* the 180° domain wall on (010) in polar orthorhombic (Pca21) HfO2, with the tetragonal pattern kept and the polar layers shifted by half a cell, strained across the polar axis by +1.5% along a and 0% along b: r2SCAN+rVV10 mean bond length of Hf (inside a domain) 2.151 Å, mean bond length of Hf (at the wall) 2.189 Å, mean bond length of Hf (at the moving wall's transition state) 2.134 Å